Calculated properties

| Formula | Space group | Functional | Energy by which the lowest direct gap exceeds the band gap with the DD-r2SCANH functional [eV] |
|---|---|---|---|
| Ba₂TaN₃ | C2/c | DD-r2SCANH with spin-orbit coupling | 0.01 |